## Ba2SrZr3O9 (space group Cmmm)
rigid-ion Morse (force field) results
volume: 14.6 Å³/atom

## Ag6GeCrS8 (space group Pm), under biaxial strain of +1% in the (010) plane
GGA-PBEsol results
volume: 21.2 Å³/atom

## SbGaN2 (space group P3m1)
SevenNet-0 (machine-learned potential) results
volume: 17.1 Å³/atom

## Ga7P4As2Sb (space group R3m), +1.5% [0001] uniaxial strain
PET-OMAD-S+D3(BJ) (machine-learned potential) results
volume: 21.4 Å³/atom